First-principles data

| Crystal | Symmetry | Functional | Shear modulus of elasticity [GPa] | Young's modulus E [GPa] |
|---|---|---|---|---|
| orthorhombic GeO₄Ti | Cmmm | r²SCAN+U | 134 | 339 |
| cubic CrNi₆O₈ | Fm3̄m | r²SCAN+U+rVV10 | 92 | 237 |
| delafossite copper gallium oxide | R3̄m | r²SCAN+U | 63 | 168 |
| monoclinic Rb₇Se₉Th₂ | P2/m | r²SCAN | 11 | 29 |
| monoclinic NdSe₂ (neodymium diselenide) | P2₁/c | r²SCAN+rVV10 | 42 | 105 |
| hexagonal C₂TeZr₃ | P6₃/mmc | r²SCAN+rVV10 | 114 | 279 |
| ScTa4C4 | I4/m | GGA-PBEsol | 172 | 421 |
| orthorhombic Pb₂NiWO₆ (lead nickel tungstate) | Pnma | r²SCAN+U | 58 | 149 |
| Hf2B2C | R-3m | r²SCAN | 222 | 512 |
| rhombohedral As₄BaBe₂Y₂ | R3̄m | r²SCAN+rVV10 | 43 | 107 |
| Y2Ni2O7 | Fd-3m | r²SCAN+U | 117 | 295 |
| orthorhombic AsRhSe | Pca2₁ | r²SCAN+rVV10 | 93 | 231 |
| monoclinic Ag₂SiTe₃ | Cc | r²SCAN+rVV10 | 16 | 41 |
| monoclinic AgAs₃Ca₂Ni₂O₁₂ | C2/c | r²SCAN+U | 47 | 124 |
| tetragonal H₄LiY | I4₁/a | r²SCAN | 21 | 55 |
| HgIn2S4 | Fd-3m | r²SCAN+rVV10 | 22 | 61 |
| Mg2HgTe3 | P31 | r²SCAN | 14 | 36 |
| orthorhombic PbSn₂Te₃ | Cmc2₁ | r²SCAN+rVV10 | 14 | 36 |
| D019 Ni₃Zr | - | r²SCAN | 78 | 205 |
| tetragonal ordered Mg₀.₂Cd₀.₈Cu | P4/m | r²SCAN | 31 | 84 |
| trigonal B₆CdHf₂Mg₂Pd | P3m1 | r²SCAN | 89 | 222 |
| monoclinic Mo₃Se₄Te₂ | Cm | r²SCAN+rVV10 | 29 | 70 |
| ScMnPd2 | P4/mmm | r²SCAN | 36 | 99 |
| orthorhombic Ac₂O₇PrRh | Cmcm | r²SCAN | 52 | 135 |